First-principles data

formula & system & method & remark & polarization switching barrier [meV per formula unit] \\
\hline
ZrO2 (polar orthorhombic, Pca2_1) co-doped with Y on 6.25% and Ce on 3.12% of cation sites, with charge-compensating vacancies on 1.56% of the O sublattice & fully relaxed, one Zr29Y2CeO63 SQS, uniform shift-across (SA) switching path through Pbcm, O passing through the cation planes & HSE06 on r2SCAN+rVV10 geometries & not checked against measurements & 161.6 \\